Simulation summary

| formula | space group | case | theory | remark | result |
|---|---|---|---|---|---|
| amorphous In-Zn mixed oxide with a molar In-to-Zn ratio of 1:1 | - | metal with a share of the trapped electrons at an O vacancy holding one H (charge -1; with two electrons trapped on metals) | HSE06 ΔSCF on r²SCAN geometries | not checked against measurements; a learned potential made the glass; most sites may ionize in a larger cell; some sites aren't minima in HSE06; most sites are probably less stable than at charge +1 | intersite spread in the chemical shift of the In 3d photoelectron binding energy (1σ, restricted to the 20 sites where that atom is In) 0.29 eV |
| zincblende SiC | - | Mo_Si defect, 3C polytype, charge 0, spin 1, about Td symmetry, nucleus: Si with 4 C at 1.88 to 1.89 Å, 5.34 Å from the atom with the most spin, mean of 12 alike | PBEsol on HSE06 geometries | the isotropic part lacks core polarization | ²⁹Si a_iso -1.23 MHz; anisotropic ²⁹Si hyperfine constant b (A∥ = a + 2b) -0.09 MHz |
| GaN | - | Mn_Ga-P_N, 0 charge state, C_3v configuration | PBEsol at r²SCAN's lattice | - | d(P–Mn) at the defect 2.191 angstrom |
| amorphous In-Ga-Zn oxide (In:Ga:Zn = 5:1:6) | - | O atom (neighbours In at 2.03 Å (which has 5 O), In at 2.05 Å (5 O), In at 2.08 Å (5 O); 3.04 Å from the defect) at interstitial H (charge -1; as H on metal; nearest metals Zn at 1.7 Å, Zn at 1.9 Å, In at 2.3 Å, Zn at 2.5 Å and Zn at 3.1 Å) | r²SCAN ΔSCF | not checked against measurements; a learned potential made the glass; usually not the lowest form at this charge; includes a lasting rearrangement of the glass; without the cell's charged background, about 0.2 eV higher per unit of positive charge | ΔE_B(O 1s) with respect to the pristine-film O average -0.10 eV |
| bixbyite In2O3 | Ia-3 | As on O's site, charge +3, As relaxed off the site, like an interstitial beside a vacancy | r²SCAN + T-matrix | not checked against measurements; the defect's scattering is probably a little low; a charged defect's resonance can depend on the cell's size | lowest resonance frequency of phonon scattering from scattering phase shifts, sharp and broad resonances alike 1.6 THz |
| pristine iridium (111) substrate | - | C atom (in C11H10Co2O5; bonded to 2 C and 2 Co) of the adsorbed product of the step CCTBA → CO* + C11H10Co2O5* (CCTBA dissociates at its Co-C bond), at a coverage of 0.98/nm² | PBEsol ΔSCF on r²SCAN+rVV10 geometries | not checked against measurements; the product may have lower forms | core-level C 1s binding-energy shift (relative to C bonded to 2 C and 2 Co in gaseous CCTBA, after adding the adsorbate-free surface's work function) -1.18 eV |
| non-defective Hf-O bond near the HfO2-on-GaAs(110) interface | - | 1.8 Å into the amorphous HfO2 from interface 1, the upper (110) face of GaAs against HfO2, total charge 0, reaction: Hf-O + H2 → Hf-H + H-O | r2SCAN | one path at one site in one model; the products have a lower arrangement; not checked against measurements | reverse energy barrier 0.28 eV |
| pristine cobalt (0001) substrate | - | intact adsorbed CO, at a coverage of 1.19/nm² | r²SCAN on r²SCAN+rVV10 geometries | - | work function of the adsorbate-covered surface 5.34 eV |
| monoclinic HfO2 | P21/c | Nb on Hf's site next to Si on Hf's site, charge -2, spin 1/2, about C1 symmetry, nucleus: Hf with 7 O at 2.04 to 2.23 Å, 5.21 Å from the atom with the most spin | DD-PBE0 on HSE06 geometries | hardly checked against measurements for such a metal; may be spin-contaminated; the isotropic part lacks core polarization | isotropic hyperfine coupling constant of ¹⁷⁷Hf -14.9 MHz; axial part (A∥ − A_iso)/2 of the ¹⁷⁷Hf hyperfine tensor -0.94 MHz |
| gaseous ZrCl | - | name: zirconium monochloride | binary-encounter-Bethe (BEB) theory on G0W0 levels//ωB97X-D3(BJ) | not checked against measurements; a ground state's spin is unsure | total EI cross section (8 eV) 0.602 Å²; total EI cross section (10 eV) 1.69 Å²; total EI cross section (12 eV) 2.74 Å²; total EI cross section (15 eV) 4.72 Å²; total EI cross section (20 eV) 7.05 Å²; total EI cross section (30 eV) 9.40 Å² |
| rhombohedral BaTiO3 | R3m | Mo on Ba's site | r²SCAN with HSE06 band edges | a charge may not be stable; less sure for a partly filled d or f shell; the host's gap is unsure | (2+/+) thermodynamic transition level above the valence band edge 2.67 eV; (2+/+) thermodynamic transition level below the conduction band edge 1.29 eV |
| TiB2 | P6/mmm, no. 191 | Fe diffusion via vacancies, substitutional on the Ti site, paired with V_Ti | RPBE on r²SCAN geometries | the same calculation in r2SCAN missed its lab check; may not be converged with the cell's size | activation energy for diffusion with a frozen-in vacancy concentration 4.89 eV |
| GaAs | - | Na_Ga defect, charge -1, spin 1/2, about C3v symmetry, nucleus: Ga with 4 As at 2.44 to 2.45 Å, 5.84 Å from the atom with the most spin, mean of 3 alike | PBEsol on HSE06 geometries | - | Voronoi spin population of the atom 0.011 electrons |
| BN | F-43m | interstitial B, charge -1, Cs but nearly C2v symmetry, local vibrational mode: the highest of 3, mainly a stretch of N-B | PBEsol at r²SCAN's lattice | - | harmonic wavenumber ν̃ 1662 1/cm |
| Y/Mo co-doped tetragonal HfO2 (P42/nmc) with 12.5% Y and 6.25% Mo on the cation sites | - | fully relaxed, single Hf26Y4Mo2O64 SQS | r²SCAN+rVV10 | the tetragonal cell is distorted, and is tetragonal only on average | ECN of Y 7.6; mean bond length at Y sites 2.305 angstrom; ECN of Hf 6.7; mean bond length at Hf sites 2.141 angstrom; ECN of Mo 4.5; mean bond length at Mo sites 1.832 angstrom |
| gaseous TiCpF2 | - | name: (cyclopentadienyl)difluorotitanium | binary-encounter-Bethe (BEB) theory on G0W0 levels//ωB97X-D3(BJ) | not checked against measurements | maximum total electron-impact ionization cross section 16.9 Å²; electron energy E_max at peak ionization cross section 86 eV |
| anatase TiO2:H (I41/amd) with H_O on 0.781% of O sites, 4.6×10²⁰ cm⁻³ | - | periodic charge-neutral doping, pristine r2SCAN lattice constants, SOC not included | r2SCAN | the same calculation in HSE06 missed its lab check | optical mass m_opt of the unperturbed host bands filled to the same electron concentration 0.771 m_0; unscreened plasma frequency ħω_p (rigid-band model of the undoped host, same electron density) 0.904 eV |
| CH3CH2I* → C2H5* + I* step on an Ru(0001) slab with 1.9 chd per nm² already adsorbed | - | 1.59 nm² cell, chd: 1,3-cyclohexadiene | harmonic transition-state theory on r²SCAN+rVV10//rev-vdW-DF2 | the same calculation in rev-vdW-DF2 missed its lab check on clean surfaces' barriers; any barrier to entering the layer is left out; further bonds break past the saddle | log10(s_r) at 300 °C, with s_r the reactive sticking coefficient without blocking by the layer 0.0 |
| (110)-oriented NiF2 surface | - | reaction Ni(C2H5)2* → Ni vacancy + Ni(C2H5)2(g) at a top Ni atom (originally bonded to 5 F), 1.20 nm^2 surface supercell | r²SCAN+rVV10 | not checked against measurements; electrons also move or pair | E_des of the etch product 2.74 eV |
| corundum (Al2O3) | - | Tc_Al defect, charge +1, spin 3/2, about C3 symmetry, nucleus: Al with 6 O at 1.82 to 2.05 Å, 2.72 Å from the atom with the most spin | HSE06 | the isotropic part lacks core polarization | isotropic component of the aluminum-27 hyperfine interaction 0.32 MHz; ²⁷Al anisotropic hyperfine constant b (A∥ = a + 2b) 0.76 MHz |
| aqueous HO2⁻ etch step that breaks the Hf-O bond of the HfO2 model cluster Hf(OH)3-OHf(OH)3 but not the etchant's O-O bond | - | 3 additional explicit waters, etchant concentration 1 mol/L, via initial coordination of the entering group to the metal | ωB97M-V/C-PCM//B3LYP-D4 | this method missed its lab check; in ωB97M-V/SMD it lies below a neighboring minimum, so is no barrier from that side; includes the metal's uptake of water; the metal may hold too few waters; forms with a further bridge, which can be much lower, were left out | G_rel of the 3rd TS (H transfer, T = 25 °C, zero at separated reactants) -212.4 kJ mol⁻¹ |
| H-decorated V_N near the interface between Si3N4 and the polar Al0.25Ga0.75N surfaces | - | in Al0.25Ga0.75N, 1.4 Å from the metal-polar Al0.25Ga0.75N(0001)/Si3N4 interface (no. 1) | HSE06 | one site in one model; the passivant doesn't stay bonded at the defect; its depth differs with its charge; not checked against measurements | E_bind(H) referenced to H interstitial 5.8 Å deep in Al0.25Ga0.75N, E_F at valence-band maximum of Al0.25Ga0.75N, positive for binding -0.03 eV; energy gained by moving H from an interstitial site 5.8 Å into Al0.25Ga0.75N to the bound site, E_F at the gap centre of Al0.25Ga0.75N 0.62 eV |
| AlN | - | Hf_Al-Y_Al, charge 0, spin 1/2, about C1 symmetry, nucleus: Al with 4 N at 1.86 to 1.90 Å, 3.14 Å from the atom with the most spin | DD-PBE0 on HSE06 geometries | - | aluminum-27 nuclear quadrupole coupling eQV_zz/h -3.57 MHz; Voronoi spin population of the atom 0.005 electrons |
| monoclinic ZrO2 | P21/c | Ta on Zr's site next to a vacancy of O, charge +1, on the O site with 4 Zr at 2.15 to 2.27 Å, atom: Zr with 6 O at 2.05 to 2.25 Å, 2.2 Å from the defect | r²SCAN ΔSCF | such values missed their lab check, which had only other elements | Zr 3d BE shift vs. pristine crystal -0.67 eV; initial-state component of the zirconium 3d XPS chemical shift, referenced to the defect-free host -0.13 eV; screening contribution to the Zr 3d binding-energy shift with respect to the pristine crystal -0.54 eV |
| amorphous InGaZnO_x (In/Ga/Zn molar ratio 10/1/1) | - | In atom (bonded to 5 O at 2.05 to 2.19 Å), pristine structure from quench run 5 | HSE06 on r²SCAN geometries | such values missed their lab check, which had only other elements; a learned potential made the glass; the sign means little, as η is near 1 | quadrupole coupling constant C_Q of ¹¹⁵In -209 MHz |
| NH2 adsorbate on Rh(211) precovered with ethylcyclopentadienyl at an areal density of 1.7 nm⁻² | - | cell cross-section 1.78 nm^2 | optB88-vdW//rev-vdW-DF2 | the same calculation in rev-vdW-DF2 missed its lab check on clean surfaces; the clean surface's cell may differ in width | change in adsorption energy relative to the clean surface (positive = weaker binding) 0.09 eV |
| α-quartz SiO2(10-10) with 7.6 vicinal SiOH/nm² | - | band of the bend of OH bonded to Hf and Si (mixed with the Si-O stretch of O bonded to Hf and Si; the higher in wavenumber of 2 such; one mode per cell) at the reacting site after the step O-H* + HfCl4 → O-HfCl3* + HCl, supercell cross-section 1.3 nm² | r²SCAN+rVV10 | such values missed their lab check in r2SCAN+rVV10; the product may have lower forms | band position (harmonic approximation) 1091 1/cm |
| gas-phase reaction MoH2Cp2 + cyclo[NHSiH2NHSiH2] → MoH(cyclo[NSiH2NHSiH2])Cp2 + H2 | - | second reactant: a molecular model of a silazane ring of two Si; surface modeled: silicon nitride | transition-state theory with Eckart tunneling on PW6B95-D3(BJ)//ωB97X-D3(BJ) | not checked against measurements; a structure keeps a stray imaginary mode | log₁₀ of the rate coefficient in cm³ molecule⁻¹ s⁻¹ at 100 °C in the high-pressure limit -47.1; log₁₀ of the rate coefficient in cm³ molecule⁻¹ s⁻¹ at 200 °C in the high-pressure limit -40.3; log₁₀ of the rate coefficient in cm³ molecule⁻¹ s⁻¹ at 300 °C in the high-pressure limit -35.9; log₁₀ of the rate coefficient in cm³ molecule⁻¹ s⁻¹ at 400 °C in the high-pressure limit -32.7 |
| vapor-phase oxidative addition (OA) step Co(CO)3 + CH3OH → CoH(CH3O)(CO)3 | - | - | ωB97X-D3(BJ) | the path may end in a higher isomer of the product | Hirshfeld partial charge on Co in the reaction product 0.06 e |
| amorphous InGaZnO_x (In/Ga/Zn molar ratio 3/1/1) | - | O atom (bonded to 3 In and 1 Zn; 2.70 Å from the defect) at an O vacancy holding one H (charge -1; as H on metal; the missing O was bonded to 2 In, 1 Ga and 1 Zn; nearest metals Zn at 2.0 Å, Ga at 2.1 Å, In at 2.3 Å, In at 2.5 Å and In at 3.2 Å) | HSE06 on r²SCAN geometries | such values missed their lab check; a learned potential made the glass; it may ionize in a larger cell; metals trap two of the electrons, and in HSE06 such forms are almost never as stable as charge +1 | NQCC C_Q for ¹⁷O -2.77 MHz |
| w-ZnO(0001) parallel-plate capacitor (WSi2(110) plates, shorted, V = 0) | - | 8 cation-layer film, strained tetragonal WSi2 commensurate with the film, abrupt interfaces, one polarization domain | r²SCAN+rVV10 | not checked against measurements; the electrode is strained by up to 5.8%; carriers spilled into the film in r2SCAN+rVV10, so barriers and fields reflect a pinned band edge, not the interface | E_⊥ in the film (normal to the film plane, negative if opposing P) 6.4 MV/cm |
| gas-phase dissociation Te(NH2)(OtBu) → Te(NH2) + OtBu | - | - | B2GP-PLYP-D3(BJ)//ωB97X-D3(BJ) | not checked against measurements | BDE at 0 K 2.43 eV |